Simulation summary

We ran HSEsol on Cd2Sn2Sb3P [C2] and found that its calculated band gap is 0.38 eV.